DFT results

## Mn7O12 (P-1)
r²SCAN+U results
largest site-resolved magnetic moment: 4.10 Bohr magnetons
magnetization: 1.41 T

## TlMnCl3 (Pnma)
r²SCAN+U+rVV10 results
atomic volume: 24.7 A^3/atom

## Th2CI2 (P-3m1)
r²SCAN+rVV10 results
atomic volume: 29.3 A^3/atom

## KAgSe (P4/nmm)
HSE results
net spin moment: 0.00 μ_B/atom